Calculated properties

With optB88-vdW, we obtain for Sn_In in InPd2Sb (space group P-6m2) (sublattice concentration 1/8) a mean density of states in a window of roughly ±0.4 eV centred on EF of 0.492 states/eV per atom.

With DFT (PBEsol), we obtain for V_Sc^0 in InSc3S (space group Pm-3m) (40-atom supercell) a mean density of states in a window of roughly ±0.4 eV centred on EF of 0.577 states/eV per atom.

Calculations on Pt2Zr2SSe7 (space group P3m1) with rVV10 yield a mean density of states in a window of roughly ±0.4 eV centred on EF of 0.206 states/eV per atom.

Calculations on Co_Ni in InNiNb4C2 (space group P-6m2) (sublattice concentration 1/4) with hybrid DFT (HSE06) yield a mean density of states in a window of roughly ±0.4 eV centred on EF of 0.359 states/eV per atom.

Calculations on Co_Ni in Ni6Pd2PtCa3 (space group C2/m) (sublattice concentration 1/18) with DFT (PBEsol) (remark: doubtful: it relaxed to a cell whose proportions differ from the given one's by over 8%) yield a mean density of states in a window of roughly ±0.4 eV centred on EF of 0.994 states/eV per atom, a spin polarisation in the vicinity of the Fermi level of -20.47 %, a net magnetic moment of the simulation cell (spin only) of 5.845 μ_B and a max. atomic spin moment ms of 1.493 μ_B.

Calculations on In5MgO8 (space group F-43m) with DFT (LDA) yield a mean density of states in a window of roughly ±0.4 eV centred on EF of 0.080 states/eV per atom.

With hybrid DFT (HSE06), we obtain for V_Ca^0 (7-fold site) in Zn3RhCa3 (space group P-1) (28-atom supercell) a mean density of states in a window of roughly ±0.4 eV centred on EF of 0.432 states/eV per atom.

With DFT (PBEsol), we obtain for Al substituting for Si in LaPdSi (space group P63/mmc) (1 in 8) a mean density of states in a window of roughly ±0.4 eV centred on EF of 0.803 states/eV per atom.

Calculations on V_Y^0 (site 1 of 3) in Y5CN4 (space group R-3m) (30-atom supercell) with HSE03 yield a mean density of states in a window of roughly ±0.4 eV centred on EF of 0.505 states/eV per atom.

With DFT (r2SCAN), we obtain for V_Al^0 (next to 6 Al, 2 Cu and 2 Ir) in Al6CuIrTi (space group P4mm) (36-atom supercell) a mean density of states in a window of roughly ±0.4 eV centred on EF of 0.413 states/eV per atom.

Calculations on PtNi3Nb8 (space group I4mm) with DFT (PBEsol) yield a mean density of states in a window of roughly ±0.4 eV centred on EF of 0.875 states/eV per atom, a maximum phonon frequency at Γ (simulation cell) of 243.6 1/cm and a mixing energy relative to Nb2Pt and Nb2Ni in the P4/nmm structure of -2.840 meV per atom.

Calculations on Fe4AsPO11 (space group P1) with DFT (PBEsol) (remark: not the ground state) yield a mean density of states in a window of roughly ±0.4 eV centred on EF of 0.481 states/eV per atom, a spin polarisation in the vicinity of the Fermi level of -54.95 %, a max. atomic spin moment ms of 3.983 μ_B and a mixing energy relative to Fe4As2O11 and Fe4P2O11 in the P-1 structure of 2.062 meV per atom.

Calculations on Pd_Pt^0 (site 4 of 4) in Pd2Pt9Sb (space group P4/mmm) (24-atom supercell) with DFT (r2SCAN) yield a mean density of states in a window of roughly ±0.4 eV centred on EF of 1.130 states/eV per atom.

Calculations on Mn substituting for Co in RhCo8S8 (space group I4/mmm) (1 in 16) with DFT (PBEsol) yield a mean density of states in a window of roughly ±0.4 eV centred on EF of 0.533 states/eV per atom, a spin polarisation in the vicinity of the Fermi level of -3.24 %, a net magnetic moment of the simulation cell (spin only) of 0.445 μ_B and a max. atomic spin moment ms of 0.515 μ_B.

Calculations on V_F^0 in potassium copper fluoride (space group Pm-3m) (40-atom supercell) with r²SCAN+D4 yield a mean density of states in a window of roughly ±0.4 eV centred on EF of 0.327 states/eV per atom.

Calculations on Nb_Ta in ReTaSi (space group P31m) (sublattice concentration 1/9) with DFT (r2SCAN) yield a mean density of states in a window of roughly ±0.4 eV centred on EF of 0.533 states/eV per atom.

Calculations on C_N^0 in Y6C2N (space group C2/m) (36-atom supercell) with r²SCAN+SOC yield a mean density of states in a window of roughly ±0.4 eV centred on EF of 0.691 states/eV per atom.

Calculations on Ni6HfGe6 (space group P6/mmm) with vdW-DF-cx yield a mean density of states in a window of roughly ±0.4 eV centred on EF of 0.588 states/eV per atom.

With HISS, we obtain for WCo2 (space group Fd-3m) a mean density of states in a window of roughly ±0.4 eV centred on EF of 0.337 states/eV per atom, a spin polarisation in the vicinity of the Fermi level of 23.18 % and a max. atomic spin moment ms of 2.112 μ_B.

With DFT (PBEsol), we obtain for Ir_Ta (6-fold site) in Ta3B2 (space group P4/mbm) (sublattice concentration 1/18) a mean density of states in a window of roughly ±0.4 eV centred on EF of 0.289 states/eV per atom.

Calculations on Ti2Ir3Rh3 (space group P-6m2) with r²SCAN+rVV10 yield a mean density of states in a window of roughly ±0.4 eV centred on EF of 0.750 states/eV per atom.

With DFT (r2SCAN), we obtain for Ag_Ta in cubic Laves phase Cr2Ta (sublattice concentration 1/8) a mean density of states in a window of roughly ±0.4 eV centred on EF of 0.788 states/eV per atom.

With r²SCAN+rVV10+SOC, we obtain for Cl_S (next to 2 Mo and 1 V) in VMo2ZrS8 (space group Pmm2) (sublattice concentration 1/16) a mean density of states in a window of roughly ±0.4 eV centred on EF of 0.400 states/eV per atom.

Calculations on Ag_Pd in PdCeSb (space group P63/mmc) (doped with 12.5% silver) with SCAN+rVV10 yield a mean density of states in a window of roughly ±0.4 eV centred on EF of 0.790 states/eV per atom, a spin polarisation in the vicinity of the Fermi level of 68.85 %, a net magnetic moment of the simulation cell (spin only) of 9.097 μ_B and a max. atomic spin moment ms of 1.023 μ_B.

Calculations on Li_Ti^0 (site 3 of 3) in Ti3LiO6 (space group R3) (40-atom supercell) with AM05 yield a mean density of states in a window of roughly ±0.4 eV centred on EF of 0.356 states/eV per atom, a spin polarisation in the vicinity of the Fermi level of 10.24 %, a net magnetic moment of the simulation cell (spin only) of 0.757 μ_B and a max. atomic spin moment ms of 0.112 μ_B.

Calculations on Cu3Au-type Pt3Ti with hybrid DFT (HSE06) yield a mean density of states in a window of roughly ±0.4 eV centred on EF of 0.343 states/eV per atom.

Calculations on V_Pt^0 in PtRu2Ta (space group P4/mmm) (32-atom supercell) with r²SCAN+SOC yield a mean density of states in a window of roughly ±0.4 eV centred on EF of 0.757 states/eV per atom.

Calculations on Zn_Al in Al2Mo5Ti (space group R-3m) (sublattice concentration 1/8) with DFT (r2SCAN) yield a mean density of states in a window of roughly ±0.4 eV centred on EF of 1.073 states/eV per atom.

With DFT (r2SCAN), we obtain for Ni_Rh in Al4RhYGe2 (space group R-3m) (sublattice concentration 1/4) a mean density of states in a window of roughly ±0.4 eV centred on EF of 0.238 states/eV per atom.

With DFT (r2SCAN), we obtain for V6WMo (space group P4/mmm) a mean density of states in a window of roughly ±0.4 eV centred on EF of 1.351 states/eV per atom.

With hybrid DFT (HSE06), we obtain for V_Se^0 in Bi2Sc3Se (space group C2/m) (36-atom supercell) a mean density of states in a window of roughly ±0.4 eV centred on EF of 0.357 states/eV per atom.

With DFT (r2SCAN), we obtain for Ni5ZnP (space group P4/mmm) a mean density of states in a window of roughly ±0.4 eV centred on EF of 0.912 states/eV per atom.